DFT results

baddeleyite-type hafnium oxide, Ag interstitial defect, total magnetic moment 1 μB for q = +2 and 0 μB for q = +1; r2SCAN meta-GGA (remark: one vibration describes it poorly; such values missed their lab check); effective phonon energy ħΩ in charge state +2, along the +2/+1 configuration coordinate 13 meV; Huang-Rhys parameter for charge state +1, from the relaxed geometry of charge state +2 75; effective phonon energy ħΩ in charge state +1, along the +2/+1 configuration coordinate 15 meV; PL band width W(0 K) for electron capture by the +2 state 0.40 eV
β-Si3N4 in P63/m, vacancy of N next to a vacancy of Si, on the N site with 3 Si neighbours at a mean 1.74 Å, net spin 0 μB at charge -1 and 1 μB at charge -2, in a metastable form at charge -2; r2SCAN meta-GGA (remark: one charge is never the lowest (negative U); one vibration describes it poorly; such values missed their lab check); effective phonon energy ħΩ in charge state -1, along the -1/-2 configuration coordinate 86 meV; Huang-Rhys parameter for charge state -2, from the relaxed geometry of charge state -1 100; effective phonon energy ħΩ in charge state -2, along the -1/-2 configuration coordinate 28 meV